Computed values

Task: estimate the rev-vdW-DF2 result for the elementary step Al(CH3)3Cl* → Al(CH3)3* + Cl* on D0₂₃-type ZrAl3(110) with Al termination.
Answer: Al-Cl distance in the transition state (breaking bond) 3.52 Å, magnitude of the transition state's imaginary frequency (rigid slab) 55 cm-1, net Bader charge on the adsorbate in the transition state -0.95 e and zero-point correction to the forward barrier -0.03 eV

Task: estimate the rev-vdW-DF2 result for *Al(CH3)Cl → *Al(CH3) + *Cl on Ni2Al3(10-11) (Al-terminated).
Answer: Al-Cl distance in the transition state (breaking bond) 2.71 Å, magnitude of the transition state's imaginary frequency (rigid slab) 35 cm-1, net Bader charge on the adsorbate in the transition state -0.46 e and zero-point correction to the forward barrier -0.01 eV

Task: estimate the rev-vdW-DF2 result for the reaction AlClI2* → AlI2* + Cl* on Al/Cu-terminated η2-CuAl(001) (axes b < c < a).
Answer: Al-Cl distance in the transition state (breaking bond) 2.73 Å, magnitude of the transition state's imaginary frequency (rigid slab) 18 cm-1, net Bader charge on the adsorbate in the transition state -0.99 e and zero-point correction to the forward barrier -0.02 eV

Q: What does rev-vdW-DF2 give for Al(CH3)2Cl* dissociation to Al(CH3)2* and Cl* on the Al/Ir-terminated IrAl(110) surface at a preadsorbed Al coverage of 3.9 nm⁻² (A = 1.02 nm²)?
A: The Al-Cl distance in the transition state (breaking bond) is 5.38 Å, the magnitude of the transition state's imaginary frequency (rigid slab) is 23 cm-1 and the zero-point correction to the forward barrier is -0.02 eV.

Q: What does rev-vdW-DF2 give for *Al(C2H5)Cl → *Al(C2H5) + *Cl on NiAl(100) (Al-terminated)?
A: The Al-Cl distance in the transition state (breaking bond) is 2.96 Å, the magnitude of the transition state's imaginary frequency (rigid slab) is 91 cm-1 and the zero-point correction to the forward barrier is -0.01 eV.